Simulation summary

Formula	Space group	Method	Calculated band gap including spin-orbit coupling [eV]
Ti2TaC2	C2/c, No. 15	r2SCAN	0.00
Hf2In4Ga	P4/mbm	r2SCAN	0.00
Ca2GaBiP	P21/m	HSE06	0.00
Ca2Pt3ZnGa4	P-4m2, No. 115	r2SCAN	0.00
Gd5Au2Sb	I4/mcm, No. 140	r2SCAN	0.00
La3Ir2Zn9	Immm, No. 71	r2SCAN	0.00
Ca2Ir2In3Ga	Cm, No. 8	r2SCAN	0.00
Sr2InTeO6	P21/c, No. 14	HSE06	0.00
Pt15Zn4Sn	P4/mmm	r2SCAN	0.00
MnTa3Te8	R3m, No. 160	r2SCAN+rVV10	0.00
HfPtCu	Cmcm, No. 63	r2SCAN	0.00
Ni3Pt2	P-1, No. 2	r2SCAN	0.00
Sr2Cu3AuGe4	P-4m2, No. 115	r2SCAN	0.00
Tl2AcNp3O12	R-3m, No. 166	r2SCAN	0.00
Y2NiSn4	Amm2, No. 38	r2SCAN	0.00
Sc4PtCu3	P4/mmm, No. 123	r2SCAN	0.00